DFT results

HSE run on HfNi3 (Pmmn) finished: lowest optical phonon at the zone centre (negative if imaginary) = 105.3 cm⁻¹
rVV10 run on NbPtS3Se (P3m1) finished: lowest optical phonon at the zone centre (negative if imaginary) = 30.92 cm⁻¹
MACE-MPA-0+D3(BJ) (machine-learned potential) run on SrNiTeO6 (P312) finished: lowest optical phonon at the zone centre (negative if imaginary) = 117.5 cm⁻¹
GGA-PBEsol run on ZnInGaSe2Te2 (C2) finished: lowest optical phonon at the zone centre (negative if imaginary) = 54.64 cm⁻¹
MACE-MPA-0 (machine-learned potential) run on Sr3Sc2ZrO9 (P-3m1) finished: lowest optical phonon at the zone centre (negative if imaginary) = -135.7 cm⁻¹
PET-OMat-S (machine-learned potential) run on Nb4V4Ru4Al3Ga (P-43m) finished: lowest optical phonon at the zone centre (negative if imaginary) = 134.2 cm⁻¹
rev-vdW-DF2 run on β-InSe (P63/mmc), +2% biaxial strain in the (0001) plane finished: lowest optical phonon at the zone centre (negative if imaginary) = 18.58 cm⁻¹
MACE-MPA-0 (machine-learned potential) run on Ni9AlSn2 (P4/mmm) finished: lowest optical phonon at the zone centre (negative if imaginary) = 90.14 cm⁻¹
MACE-MPA-0 (machine-learned potential) run on EuNi4Sb2 (I4/mcm) finished: lowest optical phonon at the zone centre (negative if imaginary) = 40.69 cm⁻¹
SevenNet-0 (machine-learned potential) run on Mn2Fe2Co3 (R3m) finished: lowest optical phonon at the zone centre (negative if imaginary) = 43.83 cm⁻¹
SevenNet-0 (machine-learned potential) run on V2Rh (I4/mmm) finished: lowest optical phonon at the zone centre (negative if imaginary) = 133.4 cm⁻¹
PET-OMat-S (machine-learned potential) run on Sc2Fe2Al (Immm) finished: lowest optical phonon at the zone centre (negative if imaginary) = 170.9 cm⁻¹
PET-MAD-S 1.6 (machine-learned potential) run on Ba2SeH2 (I4/mmm) finished: lowest optical phonon at the zone centre (negative if imaginary) = 76.99 cm⁻¹
r²SCAN+D3(BJ) run on carbon dioxide-III, (010) plane strained biaxially by +0.75% finished: lowest optical phonon at the zone centre (negative if imaginary) = 57.39 cm⁻¹
GGA-PBEsol run on TiNb3B4 (Pmm2) finished: lowest optical phonon at the zone centre (negative if imaginary) = 161.6 cm⁻¹
MACE-MPA-0 (machine-learned potential) run on V7Co (Pm-3) finished: lowest optical phonon at the zone centre (negative if imaginary) = 92.63 cm⁻¹